Computed values

In the lab, SnS (Pnma) shows a density of 5.27 g/cm³. herzenbergite (SnS) was studied in rev-vdW-DF2, where its calculated density equals 5.09 g cm⁻³.